Calculated properties

r2SCAN meta-GGA gives a (110) slab of M-O4TaY (space group C2/c) (terminated by YO over O) an outward relaxation of surface O atoms relative to the slab center of 0.16 Å and an outward relaxation of surface Y atoms relative to the slab center of -0.30 Å.
DD-RSH-CAM gives the point defect V_{O} in Hf7O16Ti (space group P1) (site 1a at 0.36 0.12 0.3) (remark: further charges may be stable) a trap level Et − Ev (2+/+) of 4.26 eV, a trap depth Ec − Et (2+/+) of 1.67 eV, a trap level Et − Ev (+/0) of 4.39 eV and a trap depth Ec − Et (+/0) of 1.54 eV.
r2SCAN meta-GGA gives Si and Zr on each other's sites in O8SiZr3 (space group I-42m) (charge: 0) a formation energy of a close antisite pair of 1.77 eV.
r2SCAN meta-GGA gives a (100) slab of B24CMg2 (space group P-4n2) (terminated by Mg2C over 2 B, from the bulk band edges) an ionization potential (IP) of 4.52 eV.
r²SCAN+U gives a (10-1) slab of CoO10P2Ti2 (space group P21/c) (terminated by O over O, O, half a plane of P, O, O and Ti, from the bulk band edges) a conduction band minimum below the vacuum level of 5.81 eV.
r2SCAN meta-GGA gives a (331) slab of NdPt2 (space group Fd-3m) (terminated by half a plane of Pt over Nd) an E_vac − EF of 3.49 eV.
HSE06 hybrid DFT predicts that interstitial Se in NaSmSe2 (space group R-3m) (remark: further charges may be stable; 4f levels left out) has a trap level Et − Ev (2+/0) of 0.39 eV, a trap depth Ec − Et (2+/0) of 2.15 eV, a trap level Et − Ev (0/2-) of 2.46 eV and a trap depth Ec − Et (0/2-) of 0.08 eV.
HSE06 hybrid DFT predicts that the (010) surface of La5Mo2O12 (space group P1) (ending in 2 La over 4 O, from the bulk band edges) has an ionization potential (IP) of 2.34 eV.
r²SCAN+rVV10 with HSE06 band edges gives In vacancy in InSiSe3 (space group P-31m) (remark: further charges may be stable) an unpaired-electron count n_unp at a net charge of +3 of 0.00, an unpaired-electron count n_unp at a net charge of +1 of 0.00, an unpaired-electron count n_unp at a net charge of -1 of 0.00, an unpaired-electron count n_unp at a net charge of -2 of 1 and an unpaired-electron count n_unp at a net charge of -3 of 0.00.
r2SCAN meta-GGA gives the (101) surface of Pd5AlSi (space group P4/mmm) (ending in half a plane of Pd over Pd and Pd) an E_vac − EF of 4.46 eV.
HSE06 hybrid DFT predicts that a (101) slab of BiInS3 (space group P21/m) (terminated by S over S and In, from the bulk band edges) has an ionization potential (IP) of 6.54 eV.
r²SCAN+rVV10 predicts that a random alloy of MgSe0.889Te0.111 (space group F-43m) has a V/N of 26.8 A^3/atom.